We ran RPBE on CaHfCd4Sb4 (calcium hafnium cadmium antimonide) [P2/m] (remark: doubtful) and found that its D(E) averaged from about 0.2 eV below to about 0.2 eV above E_F is 0.334 states/eV per atom. When ordered GaTe0.25Se0.75 [P3m1] (uniaxially strained by +0.75% along [11-20]) is calculated with HSE06@PBE, the calculated bandgap is 0.7 eV.